{"compound": "Ca(OH)Cl (calcium hydroxychloride)", "space_group": "P6_3mc", "method": "r2SCAN", "E_form [eV/atom]": -2.35}